Relaxed structures from a DFT study of HBr adsorbed on α-cristobalite SiO2(101) with 4.9 NH2 per nm²

They can include metastable forms and reference structures, such as a clean host or a free molecule. Learned potentials proposed many of the starting structures, and made any amorphous part.

A slab (BrH25N8O56Si32), relaxed in r2SCAN+rVV10 with the first 40 atoms held:
122
Lattice="12.8567 0 0 -2.0524 12.6918 0 0 0 26" pbc="T T F"
H 7.08 2.814 5
H 3.353 5.987 5
H -0.375 9.16 5
H 8.755 12.333 5
H 1.73 0.184 5.474
H 10.859 3.357 5.474
H 7.132 6.53 5.474
H 3.405 9.703 5.474
O 5.86 1.102 6.332
O 2.133 4.275 6.332
O 11.262 7.448 6.332
O 7.535 10.621 6.332
Si 6.589 2.542 6.355
Si 2.862 5.715 6.355
Si -0.866 8.888 6.355
Si 8.264 12.061 6.355
Si 2.254 0.294 6.843
O 9.267 0.518 6.773
Si 11.383 3.467 6.843
O 5.539 3.691 6.773
Si 7.656 6.64 6.843
O 1.812 6.864 6.773
Si 3.929 9.813 6.843
O 10.941 10.037 6.773
O 0 2.816 6.898
O 9.129 5.989 6.898
O 5.402 9.162 6.898
O 1.675 12.335 6.898
Si 5.232 0.017 7.345
O 2.383 1.84 7.29
Si 1.505 3.19 7.345
O 11.512 5.013 7.29
Si 10.634 6.363 7.345
O 7.785 8.186 7.29
Si 6.907 9.536 7.345
O 4.058 11.358 7.29
O 7.806 2.577 7.414
O 4.078 5.75 7.414
O 0.351 8.923 7.414
O 9.48 12.096 7.414
Si 9.104 1.719 7.852
O 10.409 2.672 7.865
Si 5.375 4.892 7.85
O 6.681 5.844 7.867
Si 1.648 8.065 7.852
O 2.954 9.018 7.865
Si 10.778 11.238 7.852
O -0.774 12.192 7.865
O 5.274 0.655 8.822
O 1.541 3.833 8.821
O 10.671 7.004 8.822
O 6.935 10.172 8.825
O 8.899 1.156 9.353
O 5.169 4.325 9.355
O 1.446 7.5 9.353
O 10.573 10.677 9.353
Si 4.675 0.422 10.295
O 0.188 2.18 10.343
Si 0.95 3.605 10.298
O 9.298 5.346 10.317
Si 10.069 6.769 10.295
O 5.567 8.513 10.332
Si 6.337 9.938 10.301
O 1.843 11.698 10.331
O 3.649 1.625 10.627
O -0.076 4.799 10.646
O 9.043 7.965 10.64
O 5.307 11.131 10.649
Si 9.47 1.325 10.859
Si 5.75 4.498 10.852
Si 2.009 7.673 10.861
Si -1.715 10.845 10.859
O 10.949 0.692 10.968
O 7.222 3.863 10.988
O 3.482 7.029 10.985
O -0.239 10.205 10.971
O 9.577 2.877 11.302
O 5.828 6.04 11.318
O 2.122 9.226 11.299
O -1.605 12.396 11.306
O 5.875 0.459 11.377
Si 12.466 1.089 11.391
O 2.168 3.644 11.364
Si 8.749 4.266 11.392
O 11.266 6.792 11.379
Si 5 7.434 11.397
O 7.54 9.964 11.378
Si 1.279 10.606 11.386
Si 3.436 2.735 11.791
Si -0.286 5.926 11.8
Si 8.845 9.095 11.794
Si 5.121 12.267 11.799
O 8.485 0.524 11.865
O 4.789 3.659 11.884
O 1.018 6.888 11.874
O 10.153 10.052 11.868
N 8.967 4.938 12.943
N 1.49 11.263 12.947
N -0.186 1.747 12.954
N 5.22 8.093 12.953
H -0.388 2.737 13.076
H 8.801 5.936 13.054
H 5.058 9.088 13.085
H 1.281 12.25 13.075
N 3.146 2.001 13.294
H 5.88 3.051 13.272
N -0.541 5.182 13.312
N 8.598 8.353 13.309
N 4.87 11.521 13.314
H 3.887 11.407 13.545
H 2.17 1.922 13.556
H 11.341 5.08 13.576
H 7.626 8.247 13.578
H 12.305 1.226 13.738
H 8.572 4.435 13.726
H 4.876 7.576 13.749
H 1.149 10.733 13.736
H 3.749 2.155 14.086
H 0.028 5.458 14.096
H 9.168 8.639 14.089
H 5.365 11.914 14.1
Br 6.531 2.63 14.497

A slab (BrH25N8O56Si32), relaxed in r2SCAN+rVV10 with the first 40 atoms held:
122
Lattice="12.8567 0 0 -2.0524 12.6918 0 0 0 26" pbc="T T F"
H 7.08 2.814 5
H 3.353 5.987 5
H -0.375 9.16 5
H 8.755 12.333 5
H 1.73 0.184 5.474
H 10.859 3.357 5.474
H 7.132 6.53 5.474
H 3.405 9.703 5.474
O 5.86 1.102 6.332
O 2.133 4.275 6.332
O 11.262 7.448 6.332
O 7.535 10.621 6.332
Si 6.589 2.542 6.355
Si 2.862 5.715 6.355
Si -0.866 8.888 6.355
Si 8.264 12.061 6.355
Si 2.254 0.294 6.843
O 9.267 0.518 6.773
Si 11.383 3.467 6.843
O 5.539 3.691 6.773
Si 7.656 6.64 6.843
O 1.812 6.864 6.773
Si 3.929 9.813 6.843
O 10.941 10.037 6.773
O 0 2.816 6.898
O 9.129 5.989 6.898
O 5.402 9.162 6.898
O 1.675 12.335 6.898
Si 5.232 0.017 7.345
O 2.383 1.84 7.29
Si 1.505 3.19 7.345
O 11.512 5.013 7.29
Si 10.634 6.363 7.345
O 7.785 8.186 7.29
Si 6.907 9.536 7.345
O 4.058 11.358 7.29
O 7.806 2.577 7.414
O 4.078 5.75 7.414
O 0.351 8.923 7.414
O 9.48 12.096 7.414
Si 9.105 1.722 7.848
Si 1.646 8.062 7.85
Si 10.782 11.239 7.849
O 10.41 2.672 7.867
Si 5.374 4.891 7.853
O 6.68 5.844 7.864
O 2.951 9.019 7.866
O -0.773 12.195 7.863
O 5.256 0.674 8.814
O 1.543 3.83 8.822
O 10.69 6.987 8.826
O 6.92 10.151 8.848
O 5.164 4.308 9.344
O 1.428 7.475 9.337
O 10.602 10.672 9.347
O 8.905 1.16 9.355
Si 4.636 0.439 10.275
O 0.158 2.202 10.339
Si 0.943 3.616 10.299
O 9.273 5.368 10.327
Si 10.077 6.772 10.298
Si 6.367 9.866 10.339
O 1.855 11.693 10.317
O 5.609 8.449 10.355
O 3.604 1.612 10.648
O -0.075 4.819 10.638
O 9.096 8.005 10.62
O 5.318 11.054 10.741
Si 5.743 4.481 10.847
Si 2.01 7.643 10.837
Si 9.494 1.356 10.85
O 7.217 3.829 10.942
O 3.469 6.97 10.94
Si -1.701 10.864 10.856
O 10.953 0.696 10.982
O -0.224 10.225 11.012
O 2.141 9.205 11.233
O 5.877 0.485 11.325
O 9.589 2.9 11.302
O 5.854 6.027 11.282
O -1.578 12.422 11.269
Si 12.476 1.099 11.394
O 2.146 3.641 11.379
Si 8.718 4.272 11.383
O 11.259 6.785 11.4
Si 4.968 7.387 11.408
O 7.539 9.918 11.445
Si 1.314 10.582 11.367
Si 5.13 12.321 11.696
Si 3.435 2.754 11.8
Si -0.285 5.927 11.809
Si 8.882 9.08 11.823
O 8.477 0.557 11.851
O 4.762 3.678 11.861
O 1.015 6.896 11.875
O 10.148 10.1 11.851
N 8.888 4.929 12.944
N 4.889 8.085 12.941
N 1.637 11.209 12.935
N -0.164 1.732 12.961
H -0.354 2.721 13.105
H 8.569 5.888 13.077
H 1.371 12.177 13.104
N 3.204 2 13.313
N -0.532 5.181 13.318
N 8.677 8.266 13.296
H 3.779 11.275 13.295
N 4.71 11.727 13.341
H 5.674 8.525 13.413
H 2.226 1.827 13.534
H 11.357 5.09 13.605
H 4.28 7.676 13.634
H 12.346 1.195 13.744
H 8.596 4.366 13.731
H 1.334 10.644 13.718
H 9.535 7.984 13.754
H 5.407 11.067 13.853
H 8.082 8.743 13.98
H 4.604 12.511 13.983
H 3.669 2.408 14.11
H 0.065 5.414 14.095
Br 6.58 10.123 15.211

A slab (BrH25N8O56Si32), relaxed in r2SCAN+rVV10 with the first 40 atoms held:
122
Lattice="12.8567 0 0 -2.0524 12.6918 0 0 0 26" pbc="T T F"
H 7.08 2.814 5
H 3.353 5.987 5
H -0.375 9.16 5
H 8.755 12.333 5
H 1.73 0.184 5.474
H 10.859 3.357 5.474
H 7.132 6.53 5.474
H 3.405 9.703 5.474
O 5.86 1.102 6.332
O 2.133 4.275 6.332
O 11.262 7.448 6.332
O 7.535 10.621 6.332
Si 6.589 2.542 6.355
Si 2.862 5.715 6.355
Si -0.866 8.888 6.355
Si 8.264 12.061 6.355
Si 2.254 0.294 6.843
O 9.267 0.518 6.773
Si 11.383 3.467 6.843
O 5.539 3.691 6.773
Si 7.656 6.64 6.843
O 1.812 6.864 6.773
Si 3.929 9.813 6.843
O 10.941 10.037 6.773
O 0 2.816 6.898
O 9.129 5.989 6.898
O 5.402 9.162 6.898
O 1.675 12.335 6.898
Si 5.232 0.017 7.345
O 2.383 1.84 7.29
Si 1.505 3.19 7.345
O 11.512 5.013 7.29
Si 10.634 6.363 7.345
O 7.785 8.186 7.29
Si 6.907 9.536 7.345
O 4.058 11.358 7.29
O 7.806 2.577 7.414
O 4.078 5.75 7.414
O 0.351 8.923 7.414
O 9.48 12.096 7.414
Si 1.648 8.066 7.847
Si 9.103 1.719 7.852
O 10.408 2.673 7.865
Si 5.376 4.892 7.853
O 6.681 5.846 7.865
O 2.954 9.017 7.867
Si 10.778 11.238 7.852
O -0.774 12.192 7.864
O 5.264 0.655 8.823
O 1.544 3.826 8.824
O 10.67 7.005 8.822
O 6.942 10.172 8.824
O 1.438 7.494 9.348
O 8.901 1.157 9.353
O 5.173 4.331 9.354
O 10.58 10.672 9.353
Si 4.662 0.433 10.299
O 0.148 2.204 10.344
Si 0.947 3.608 10.301
O 9.294 5.362 10.334
Si 10.065 6.783 10.295
O 5.556 8.533 10.332
Si 6.337 9.95 10.298
O 1.818 11.714 10.331
O 3.646 1.641 10.638
O -0.054 4.834 10.631
O 9.048 7.986 10.637
O 5.318 11.156 10.632
Si 2.025 7.691 10.837
Si 9.465 1.331 10.86
Si 5.741 4.507 10.86
Si -1.715 10.852 10.86
O 10.939 0.69 10.982
O 7.216 3.868 10.979
O 3.483 7.03 10.98
O -0.242 10.207 10.991
O 9.577 2.886 11.297
O 5.847 6.061 11.297
O 2.125 9.237 11.281
O -1.603 12.409 11.287
O 5.862 0.454 11.379
Si 12.458 1.094 11.391
O 2.143 3.633 11.386
Si 8.735 4.267 11.39
O 11.271 6.811 11.374
Si 5.005 7.442 11.395
O 7.533 9.972 11.384
Si 1.279 10.619 11.394
Si 3.448 2.76 11.8
Si -0.293 5.935 11.794
Si 8.841 9.108 11.797
Si 5.114 12.276 11.794
O 8.472 0.545 11.871
O 4.752 3.72 11.875
O 1.022 6.918 11.885
O 10.145 10.071 11.871
N -0.182 1.739 12.957
N 8.954 4.925 12.95
N 5.201 8.101 12.954
N 1.518 11.251 12.955
H -0.386 2.725 13.094
H 8.752 5.914 13.077
H 5.026 9.098 13.063
H 1.304 12.23 13.121
N 3.195 2.016 13.312
N -0.54 5.207 13.308
N 8.592 8.361 13.308
N 4.866 11.526 13.303
H 1.399 7.472 13.489
H 2.221 1.912 13.578
H 11.344 5.12 13.584
H 7.622 8.266 13.587
H 3.894 11.41 13.57
H 12.338 1.203 13.743
H 8.605 4.4 13.739
H 4.783 7.606 13.73
H 1.268 10.682 13.751
H 3.763 2.298 14.095
H 0.049 5.442 14.092
H 9.18 8.617 14.085
H 5.439 11.792 14.087
Br 1.73 7.898 14.847

A slab (BrH25N8O56Si32), relaxed in r2SCAN+rVV10 with the first 40 atoms held:
122
Lattice="12.8567 0 0 -2.0524 12.6918 0 0 0 26" pbc="T T F"
H 7.08 2.814 5
H 3.353 5.987 5
H -0.375 9.16 5
H 8.755 12.333 5
H 1.73 0.184 5.474
H 10.859 3.357 5.474
H 7.132 6.53 5.474
H 3.405 9.703 5.474
O 5.86 1.102 6.332
O 2.133 4.275 6.332
O 11.262 7.448 6.332
O 7.535 10.621 6.332
Si 6.589 2.542 6.355
Si 2.862 5.715 6.355
Si -0.866 8.888 6.355
Si 8.264 12.061 6.355
Si 2.254 0.294 6.843
O 9.267 0.518 6.773
Si 11.383 3.467 6.843
O 5.539 3.691 6.773
Si 7.656 6.64 6.843
O 1.812 6.864 6.773
Si 3.929 9.813 6.843
O 10.941 10.037 6.773
O 0 2.816 6.898
O 9.129 5.989 6.898
O 5.402 9.162 6.898
O 1.675 12.335 6.898
Si 5.232 0.017 7.345
O 2.383 1.84 7.29
Si 1.505 3.19 7.345
O 11.512 5.013 7.29
Si 10.634 6.363 7.345
O 7.785 8.186 7.29
Si 6.907 9.536 7.345
O 4.058 11.358 7.29
O 7.806 2.577 7.414
O 4.078 5.75 7.414
O 0.351 8.923 7.414
O 9.48 12.096 7.414
Si 9.104 1.721 7.845
Si 5.376 4.891 7.848
Si 1.647 8.065 7.849
O 10.409 2.672 7.866
O 6.678 5.85 7.864
O 2.954 9.018 7.867
Si 10.782 11.238 7.854
O -0.772 12.193 7.864
O 5.264 0.674 8.809
O 1.564 3.815 8.832
O 10.665 6.98 8.832
O 6.895 10.164 8.843
O 8.903 1.131 9.335
O 5.174 4.307 9.334
O 1.425 7.503 9.347
O 10.618 10.668 9.358
Si 4.653 0.437 10.271
O 0.186 2.165 10.319
Si 0.97 3.58 10.312
Si 10.086 6.747 10.319
Si 6.354 9.878 10.334
O 1.9 11.671 10.322
O 9.303 5.338 10.38
O 5.584 8.463 10.355
O 3.619 1.602 10.637
O -0.048 4.788 10.645
O 9.079 7.963 10.66
Si 9.528 1.315 10.818
Si 5.771 4.434 10.833
Si 2.026 7.636 10.84
O 5.293 11.029 10.796
O 10.986 0.646 10.912
O 7.244 3.788 10.899
O 3.497 6.977 10.897
Si -1.671 10.844 10.867
O -0.189 10.212 11.019
O 5.901 0.498 11.307
O 9.627 2.857 11.259
O 5.898 5.993 11.276
O 2.175 9.189 11.298
O -1.563 12.394 11.306
Si 12.487 1.076 11.38
O 2.142 3.581 11.426
Si 8.735 4.209 11.398
O 11.298 6.779 11.387
Si 5.008 7.333 11.365
O 7.565 9.936 11.397
Si 1.346 10.582 11.385
Si 5.142 12.345 11.706
O 8.542 0.494 11.821
Si 3.458 2.717 11.827
O 4.764 3.672 11.829
Si -0.261 5.903 11.809
Si 8.887 9.087 11.816
O 1.051 6.864 11.874
O 10.191 10.049 11.867
N -0.222 1.738 12.936
N 1.655 11.244 12.944
N 8.876 4.786 12.99
N 5.124 7.913 12.978
H -0.407 2.729 13.06
H 1.415 12.229 13.07
H 8.651 5.761 13.152
H 4.423 8.594 13.242
N 3.299 1.961 13.332
N -0.524 5.172 13.318
N 8.631 8.396 13.343
H 3.751 11.5 13.399
N 4.716 11.875 13.388
H 11.37 5.057 13.613
H 12.288 1.218 13.728
H 8.464 4.203 13.713
H 5.142 7.187 13.684
H 7.684 8.319 13.683
H 1.29 10.725 13.733
H 2.39 1.946 13.77
H 5.352 11.227 13.846
H 6.744 0.129 13.965
H 4.069 2.049 13.99
H 0.099 5.335 14.091
H 9.306 8.483 14.084
Br 6.655 1.976 14.704

A slab (BrH25N8O56Si32), relaxed in r2SCAN+rVV10 with the first 40 atoms held:
122
Lattice="12.8567 0 0 -2.0524 12.6918 0 0 0 26" pbc="T T F"
H 7.08 2.814 5
H 3.353 5.987 5
H -0.375 9.16 5
H 8.755 12.333 5
H 1.73 0.184 5.474
H 10.859 3.357 5.474
H 7.132 6.53 5.474
H 3.405 9.703 5.474
O 5.86 1.102 6.332
O 2.133 4.275 6.332
O 11.262 7.448 6.332
O 7.535 10.621 6.332
Si 6.589 2.542 6.355
Si 2.862 5.715 6.355
Si -0.866 8.888 6.355
Si 8.264 12.061 6.355
Si 2.254 0.294 6.843
O 9.267 0.518 6.773
Si 11.383 3.467 6.843
O 5.539 3.691 6.773
Si 7.656 6.64 6.843
O 1.812 6.864 6.773
Si 3.929 9.813 6.843
O 10.941 10.037 6.773
O 0 2.816 6.898
O 9.129 5.989 6.898
O 5.402 9.162 6.898
O 1.675 12.335 6.898
Si 5.232 0.017 7.345
O 2.383 1.84 7.29
Si 1.505 3.19 7.345
O 11.512 5.013 7.29
Si 10.634 6.363 7.345
O 7.785 8.186 7.29
Si 6.907 9.536 7.345
O 4.058 11.358 7.29
O 7.806 2.577 7.414
O 4.078 5.75 7.414
O 0.351 8.923 7.414
O 9.48 12.096 7.414
Si 9.104 1.719 7.849
Si 5.377 4.894 7.847
O 10.409 2.673 7.864
O 6.681 5.847 7.866
Si 1.647 8.065 7.851
O 2.954 9.015 7.865
Si 10.779 11.238 7.853
O -0.773 12.193 7.865
O 5.299 0.657 8.82
O 1.541 3.81 8.837
O 10.663 6.985 8.829
O 6.906 10.165 8.836
O 8.901 1.138 9.336
O 5.168 4.326 9.343
O 1.422 7.496 9.346
O 10.595 10.672 9.357
O 1.911 11.599 10.243
Si 4.689 0.349 10.271
O 0.117 2.167 10.313
Si 0.903 3.575 10.296
Si 10.066 6.766 10.31
O 5.567 8.487 10.34
Si 6.332 9.914 10.323
O 9.28 5.356 10.37
O 3.604 1.515 10.599
O 9.06 7.98 10.642
O -0.086 4.788 10.659
O 5.304 11.084 10.747
Si 9.451 1.32 10.848
Si 5.748 4.476 10.847
Si 2.01 7.65 10.846
O 3.48 6.992 10.921
Si -1.72 10.854 10.871
O 10.918 0.657 10.985
O 7.213 3.828 10.953
O -0.239 10.229 11.031
O 9.592 2.875 11.26
O 5.84 6.016 11.326
O 2.135 9.201 11.289
O -1.614 12.408 11.304
O 5.832 0.423 11.399
Si 12.428 1.083 11.392
O 2.105 3.543 11.399
Si 8.724 4.236 11.405
O 11.277 6.799 11.38
Si 4.986 7.392 11.383
O 7.54 9.946 11.394
Si 1.3 10.59 11.36
Si 3.444 2.701 11.667
O 8.439 0.555 11.836
O 4.713 3.662 11.805
Si -0.287 5.923 11.812
Si 8.851 9.091 11.811
Si 5.097 12.269 11.846
O 1.031 6.865 11.871
O 10.151 10.06 11.877
N -0.197 1.756 12.943
N 1.428 11.387 12.88
N 8.901 4.838 12.986
N 5.131 8.032 12.96
H 3.156 0.83 13.083
H -0.414 2.742 13.066
H 8.702 5.823 13.134
H 4.667 8.917 13.131
N 3.244 1.851 13.241
H 2.383 11.439 13.237
N -0.542 5.184 13.324
N 8.601 8.359 13.323
N 4.756 11.606 13.378
H 11.34 5.046 13.574
H 7.639 8.272 13.627
H 0.841 11.01 13.614
H 12.306 1.236 13.734
H 2.403 2.144 13.737
H 8.492 4.288 13.732
H 4.943 7.402 13.728
H 5.501 11.058 13.79
H 4.131 1.953 13.88
H 4.491 12.34 14.047
H -0.006 5.498 14.117
H 9.222 8.551 14.093
Br 5.888 1.9 14.864

A slab (H24N8O56Si32), relaxed in r2SCAN+rVV10 with the first 40 atoms held:
120
Lattice="12.8567 0 0 -2.0524 12.6918 0 0 0 26" pbc="T T F"
H 7.08 2.814 5
H 3.353 5.987 5
H -0.375 9.16 5
H 8.755 12.333 5
H 1.73 0.184 5.474
H 10.859 3.357 5.474
H 7.132 6.53 5.474
H 3.405 9.703 5.474
O 5.86 1.102 6.332
O 2.133 4.275 6.332
O 11.262 7.448 6.332
O 7.535 10.621 6.332
Si 6.589 2.542 6.355
Si 2.862 5.715 6.355
Si -0.866 8.888 6.355
Si 8.264 12.061 6.355
Si 2.254 0.294 6.843
O 9.267 0.518 6.773
Si 11.383 3.467 6.843
O 5.539 3.691 6.773
Si 7.656 6.64 6.843
O 1.812 6.864 6.773
Si 3.929 9.813 6.843
O 10.941 10.037 6.773
O 0 2.816 6.898
O 9.129 5.989 6.898
O 5.402 9.162 6.898
O 1.675 12.335 6.898
Si 5.232 0.017 7.345
O 2.383 1.84 7.29
Si 1.505 3.19 7.345
O 11.512 5.013 7.29
Si 10.634 6.363 7.345
O 7.785 8.186 7.29
Si 6.907 9.536 7.345
O 4.058 11.358 7.29
O 7.806 2.577 7.414
O 4.078 5.75 7.414
O 0.351 8.923 7.414
O 9.48 12.096 7.414
Si 9.104 1.722 7.845
Si 1.646 8.063 7.844
O 10.409 2.673 7.865
Si 5.376 4.892 7.851
O 6.68 5.848 7.865
O 2.953 9.015 7.866
Si 10.78 11.238 7.854
O -0.773 12.193 7.865
O 5.274 0.636 8.837
O 1.542 3.827 8.823
O 10.672 7.001 8.824
O 6.929 10.163 8.834
O 8.893 1.152 9.339
O 5.175 4.323 9.347
O 1.414 7.463 9.324
O 10.602 10.674 9.36
Si 4.662 0.415 10.312
O 0.158 2.194 10.337
Si 0.941 3.611 10.3
O 9.277 5.364 10.326
Si 10.07 6.773 10.298
O 5.553 8.497 10.329
Si 6.336 9.911 10.308
O 1.874 11.666 10.338
O 3.649 1.619 10.65
O -0.082 4.816 10.629
O 9.056 7.983 10.638
O 5.317 11.102 10.7
Si 9.467 1.342 10.837
Si 2.011 7.644 10.813
Si 5.738 4.473 10.856
O 3.478 6.976 10.901
Si -1.716 10.863 10.876
O 10.933 0.684 10.956
O 7.216 3.837 10.97
O -0.244 10.224 11.057
O 2.16 9.207 11.191
O 9.592 2.893 11.273
O 5.859 6.029 11.303
O -1.62 12.415 11.308
O 5.852 0.446 11.421
Si 12.445 1.103 11.388
O 2.139 3.651 11.381
Si 8.73 4.261 11.377
O 11.26 6.793 11.39
Si 4.98 7.384 11.356
O 7.523 9.94 11.404
Si 1.3 10.573 11.388
O 8.456 0.571 11.839
Si 3.419 2.749 11.808
Si -0.282 5.932 11.793
Si 8.849 9.094 11.802
Si 5.118 12.278 11.793
O 4.745 3.69 11.857
O 1.023 6.896 11.858
O 10.138 10.072 11.877
N -0.24 1.766 12.948
N 8.934 4.912 12.943
N 5.106 8.029 12.943
N 1.454 11.186 12.974
H -0.426 2.757 13.07
H 8.739 5.902 13.067
H 4.597 8.894 13.092
N 3.085 2.105 13.342
N -0.53 5.194 13.306
N 8.597 8.354 13.317
H 2.401 11.199 13.338
N 4.843 11.541 13.323
H 2.094 1.912 13.461
H 3.6 1.273 13.599
H 11.365 5.119 13.613
H 7.633 8.272 13.615
H 5.595 10.931 13.623
H 12.274 1.244 13.741
H 8.566 4.389 13.724
H 4.876 7.387 13.69
H 0.822 10.822 13.671
H 0.107 5.365 14.067
H 9.215 8.557 14.086
H 4.644 12.182 14.081
